{"formula": "the reaction CoCl* → Co* + Cl* on Si-terminated CoSi2(111)", "xc": "rev-vdW-DF2", "remark": "this method puts whole depositions too far uphill", "reaction energy (each species adsorbed separately) [eV]": -0.01}
{"formula": "Pt", "sg": "Fm-3m", "case": "in shear on (111) along [11-2], other stresses relaxed", "xc": "r²SCAN", "remark": "a lower, probably false magnetic state was set aside; so low a stress is rough, and there may be a later peak; run without spin, though a magnetic state lies lower at the highest stress; sensitive to the electronic smearing", "true shear stress (at 1.4% shear strain) [GPa]": 0.56, "true shear stress (at 2.4% shear strain) [GPa]": 0.85, "true shear stress (at 3% shear strain) [GPa]": 0.95, "true shear stress (at 3.5% shear strain) [GPa]": 1.02, "true shear stress (at 4.4% shear strain) [GPa]": 1.07, "true shear stress (at 5.2% shear strain) [GPa]": 1.05}
{"formula": "amorphous SiO2 with 4.1 OH per nm²", "case": "reaction O-[C3H9Si]* + ZnEt2 → O-ZnEt* + [C3H9Si]Et (ZnEt2 = diethylzinc) at a full inhibitor layer of (dimethylamino)trimethylsilane (bound by SiMe3(NMe2) + H* → SiC3H9* + C2H7N; 2.8 per nm²), less one molecule per cell,, 1.45 nm² cell, gas at 10 Pa", "xc": "transition-state theory on r2SCAN+rVV10", "remark": "not checked against measurements; one patch of a glass that a learned potential made; the slab has a lower form; with estimated vibrations", "log10 of the prefactor of the reaction from the adsorbed state in s⁻¹ (250 °C)": 12.2, "log10 of the rate constant of the reaction from the adsorbed state in s⁻¹ (250 °C)": -8.6}
{"formula": "electron-induced heterolysis CH₂OH → CH₂⁺ + OH⁻ in the gas phase", "case": "parent molecule: hydroxymethyl radical", "xc": "PBE0-D3(BJ)//ωB97X-D3(BJ)", "remark": "not checked against measurements", "thermochemical threshold energy at 0 K [eV]": 13.42}